Computed values

## CuMnF4 (C2/m)
r2SCAN+U results
energy of formation: -2.37 eV per atom